Simulation summary

monoanion [CuF2]⁻ in water solution, linear, singlet
functional: B3LYP-D4/C-PCM with no outer waters
Cu–F bond length: 1.837 angstrom